First-principles data

1. wurtzite gallium nitride (P63mc), Fe-Sn pair (FeGa–SnGa), charge +1, spin 5/2, about Cs symmetry, nucleus: Ga with 4 N at 1.94 to 1.95 Å, 3.17 Å from the atom with the most spin, mean of 2 alike: HSE06 (remark: the isotropic part lacks core polarization) gallium-69 hyperfine parameter along the principal axis of weakest coupling 4.29 MHz, middle principal value of A(⁶⁹Ga) by magnitude 5.08 MHz, largest-magnitude principal value of the ⁶⁹Ga hyperfine tensor 7.59 MHz